First-principles data

crystal; symmetry; case; method; remark; result; experiment
tetragonal MoCu4 intermetallic; No. 139; (110) surface plane, 7.2-Å-thick slab; SG4; -; E_vac − EF 4.35 eV; -
tetragonal YTi2Co3 intermetallic; No. 123; vanadium substitutional on Ti, site fraction 1/8; DFT-r2SCAN; -; "lattice parameter a 3.074 Å; c-axis lattice parameter 9.516 Å; avg. dopant–NN distance (8 neighbors) 2.535 Å; relative change in mean atomic volume 3.215 %"; -
orthorhombic V6CrOs3Ru2 intermetallic; No. 71; -; DFT (LDA); -; DOS near EF (about ±0.4 eV) 1.119 states/eV per atom; -
BaFe2P2O8; R-3; -; GAM; -; total magnetic moment per atom 0.62 μB per atom; -
monoclinic ordered Cd0.6Hg0.4Te; No. 8; -; GW (G₀W₀@r2SCAN); -; "computed max. energy gap near EF 0.608 eV; computed ε(lowest unoccupied) − ε(highest occupied) 0.608 eV"; -
gold cobalt fluoride (AuCoF6); -; Rh substitutional on Co in a sheet, site fraction 1/4; PBEsol+DMFT; -; "max. long-lived d moment (PM state) 3.791 Bohr magnetons; max. instantaneous d moment 3.817 Bohr magnetons"; -
tetragonal cobalt niobium germanide (CoNbGe2); No. 129; (100) surface plane, 9.2-Å-thick slab; DFT (LDA); -; DOS near EF (about ±0.2 eV) 0.646 states/eV per atom; -
cubic Laves phase PuIr2; -; Hf substitutional on Pu, site fraction 1/8; DFT (LDA); doubtful: it includes the strain energy of another functional's geometry; energy of substitution 0.15 eV; -
monoclinic Hf2SnS4Se2; No. 8; -; sX-LDA; -; computed bandgap energy 1.08 eV; -
Rb2SrSnTe4; I-42m; (001) surface, 19.9 Å film; DFT-r2SCAN; -; E_vac − E_VBM 5.40 eV; -
tetragonal AgAlGeSe4; No. 82; As substitutional on Se, site fraction 1/20; DD-RSH-CAM; -; "computed max. energy gap near EF 1.484 eV; computed ε(lowest unoccupied) − ε(highest occupied) 1.484 eV; net spin magnetization integrated over the cell 1 Bohr magnetons; largest atomic spin magnetic moment 0.395 Bohr magnetons"; undoped AgAlGeSe4 (phase not stated): optical gap 2.02 eV (298 K)
Au2AlGaS4; I222; -; revTPSS; doubtful: it includes the strain energy of another functional's geometry; formation enthalpy -0.51 eV/atom; -
titanium rhodium germanide (TiRhGe); -; film, in (11-20) orientation,, thickness ≈ 9 Å, indices referred to the ordered cell; DFT-r2SCAN; -; DOS near EF (about ±0.2 eV) 0.750 states/eV per atom; -
monoclinic copper iridium sulfide (CuIrS2); No. 12; (100) surface plane, 11.7-Å-thick slab; DFT-PBEsol; -; E_vac − E_VBM 3.96 eV; -
LaRu2GeSi; I4mm; (100) surface, 8.5 Å film; DFT-r2SCAN; -; "mean nearest-neighbour distance 2.515 Å; separation of the film's two opposite outermost atomic planes 6.539 Å; closest atom–atom distance 2.316 Å"; -
tetragonal barium ruthenium oxide (BaRuO4); No. 88; -; PBEsol+DMFT; not the ground state; "max. long-lived d moment (PM state) 1.278 Bohr magnetons; max. instantaneous d moment 1.957 Bohr magnetons"; -
monoclinic Rb2IrO2F4(110); No. 12; 10.3-Å-thick slab; DFT-r2SCAN; -; CBM depth below vacuum 4.12 eV; -
BaCuAs; I41md; -; optPBE-vdW; doubtful: the gap is so narrow that the bands may be crossed or inverted; computed min. direct gap 0.181 eV; -
monoclinic HfTi2S3Se3; No. 8; -; vdW-DF2; doubtful: it includes the strain energy of another functional's geometry; formation enthalpy -1.39 eV/atom; -
CaMgF4; C2/c; (010) surface, 10.8 Å film; MACE-MPA-0 (machine-learned potential); -; E_surf 0.43 J m⁻²; -
monoclinic Pd2Au2Ag3 intermetallic; No. 12; (110) surface plane, 3.7-Å-thick slab; SCAN+rVV10; doubtful; DOS near EF (about ±0.2 eV) 0.518 states/eV per atom; -
K2NiF4-type calcium orthosilicate; -; Pt substitutional on Ca, site fraction 1/10; DFT-r2SCAN; -; "lattice parameter a 3.550 Å; c-axis lattice parameter 11.81 Å; avg. dopant–NN distance (9 neighbors) 2.548 Å; relative change in mean atomic volume -0.044 %"; -
RuCu4Al10; I4/mmm; neutral Al vacancy (site 2 of 3), 30-atom cell; DFT-r2SCAN; -; "average outward displacement of the defect's nearest neighbors -0.008 Å; maximum displacement of a host atom from its unrelaxed position 0.102 Å"; -
tetragonal CuNiCo6Al4 intermetallic; No. 139; -; PBEsol+SOC; -; computed bandgap energy 0.00 eV; -